Ru-Rh-Ni-Ga compound Ru2RhNi2Ga5 (space group R-3m), -0.5% uniaxial strain along [0001] | r2SCAN | volume per atom: 12.9 Å³/atom